Task: estimate the r²SCAN result for LaPt4Cu (space group P-6m2).
Answer: 5d orbital population per La atom (occupied states) 2.0, occupied La 5d band center relative to the Fermi level -3.45 eV, 4f orbital population per La atom (occupied states) 0.2, occupied La 4f band center relative to the Fermi level -2.32 eV, 5d orbital population per Pt atom (occupied states) 9.0 and occupied Pt 5d band center relative to the Fermi level -3.44 eV

Q: What does r²SCAN+U give for Ba2NpTiO6 (space group Fm-3m)?
A: The abs(m_spin) on Np (SOC) is 2.43 μB.

Q: What does r²SCAN give for monoclinic La2MgO6Pd (space group P21/c, monoclinic)?
A: The electron DOS effective mass is 3.1 mₑ, the effective density of states for electrons at T = 300 K is 1.3e+20 cm^-3, the E_CB2 − E_CB1 is 0.00 eV, the hole effective mass is 3.4 mₑ, the valence-band density-of-states effective mass is 6.9 mₑ and the valence band effective density of states N_v at 300 K is 4.5e+20 cm^-3.

Task: estimate the r²SCAN result for orthorhombic MoP2Ti (space group Imm2, orthorhombic).
Answer: maximum ρλ over the transport axes 176 ×10⁻¹⁶ Ω m²

Q: What does r²SCAN shifted to the HSE06 gap give for orthorhombic NpO12Pu3Rb4 (space group Immm, orthorhombic)?
A: The refractive index extrapolated to infinite wavelength is 2.19, the high-frequency dielectric constant is 4.79, the index of refraction at 589 nm is 2.34, the long-wavelength refractive-index anisotropy is 0.156, the birefringence Δn at 589 nm is 0.276 and the direct absorption onset at α = 1 μm⁻¹ is 2.73 eV.

Q: What does r²SCAN give for tetragonal Mg5PtZn4 (space group P4/mmm, tetragonal)?
A: The avg. Bader charge (Mg) is 1.56 e, the avg. Bader charge (Pt) is -2.09 e and the avg. Bader charge (Zn) is -1.43 e.

Q: What does r²SCAN give for orthorhombic BCCo2Sc (space group Cmcm, orthorhombic)?
A: The 3d orbital population per Sc atom (occupied states) is 1.9, the 3d orbital population per Co atom (occupied states) is 7.8, the occupied Co 3d band center relative to the Fermi level is -2.50 eV, the 2p orbital population per B atom (occupied states) is 2.7, the occupied B 2p band center relative to the Fermi level is -3.77 eV and the 2p orbital population per C atom (occupied states) is 3.3.

Task: estimate the HSE result for triclinic C22H10Cl4N2 (space group P-1, triclinic).
Answer: calculated lowest direct bandgap 2.03 eV and calculated E_g (with SOC) 2.01 eV